Bi3SbTe6 (R3m) | r2SCAN+rVV10 | calculated density 7.29 g/cc | E_compound − E_competing phases 0 meV/atom | cohesive energy Ec 2.78 eV atom⁻¹
cubic perovskite strontium ferrate(IV) (Pm-3m, no. 221) | r2SCAN+U | calculated density 5.57 g/cc | E_compound − E_competing phases -10 meV/atom | D(EF) 0.11 per eV per atom [experiment: density = 5.488 g/cm³ (perovskite, from unit-cell volume)]